Calculated properties

Within r²SCAN, PdAg2F (space group #187) is found to have an average Bader volume of Pd of 16.6 Å^3, an average Bader volume of Ag of 15.5 Å^3 and an average Bader volume of F of 11.0 Å^3.
ScIrIn2 (space group #63) was studied in r²SCAN, where its average Bader volume of Sc equals 12.2 Å^3, its average Bader volume of Ir equals 26.1 Å^3 and its average Bader volume of In equals 21.8 Å^3.
Within r²SCAN, Nb2AsP (space group Imm2) is found to have an average Bader volume of Nb of 14.5 Å^3, an average Bader volume of As of 19.6 Å^3 and an average Bader volume of P of 18.5 Å^3.
Sc7Ga3N2 (space group #65) was studied in r²SCAN, where its average Bader volume of Sc equals 11.8 Å^3, its average Bader volume of Ga equals 32.0 Å^3 and its average Bader volume of N equals 13.9 Å^3.